| compound | symmetry | system | method | remark | result |
|---|---|---|---|---|---|
| C1 O5 Ti4(001) surface | C2/m | top layer half a plane of O, then O and Ti | r²SCAN+U | - | isotropic surface stress f (tensile positive) -0.9 N/m |
| In1 Si1 Te1 | R-3m | neutral Te monovacancy, Te-rich | r²SCAN+rVV10 | - | formation enthalpy 1.6 eV |
| Ni1 S3 Sn1 Zr1 | P21/m | - | r²SCAN+rVV10 | - | atomic volume 20 Å3/atom |
| In1 Na3 Se6 Tm2 | C2/m | H interstitial | r²SCAN+rVV10 with HSE06 band edges | 4f levels left out | charge-state transition level (+/-) referenced to the VBM 1.62 eV; charge-state transition level (+/-) under the CBM 0.59 eV |
| Ca1 F2 | Fm-3m | La–Na complex (La_Ca–Na_Ca) | HSE06 | - | charge-state transition level (+/0) referenced to the VBM 0.82 eV; charge-state transition level (+/0) under the CBM 8.63 eV; charge-state transition level (0/-) referenced to the VBM 9.10 eV; charge-state transition level (0/-) under the CBM 0.35 eV |
| Al1 O4 V2(001) surface | I41/amd | top layer half a plane of V2O4, then Al | r2SCAN | - | surface energy 2.0 J m⁻² |
| Al2 Ca3 Cu4(20-1) surface | C2/m | top layer half a plane of Ca, then Ca and Cu | r2SCAN | - | Δz of surface Ca (positive away from the slab center) -0.24 Å |
| As7 Bi1 Ga8(100) surface | F-43m | top layer half a plane of Ga, then BiAs3, 4 Ga and 4 As, from the bulk band edges | HSE06 | - | VBM depth below vacuum 4.3 eV |